r2SCAN predicts that tetragonal Mn<sub>2</sub>TiV in P4/mmm, #123 has a real part of the relative permittivity at 633 nm of 2.3 and an optical dielectric constant (imaginary part, 633 nm) of 19.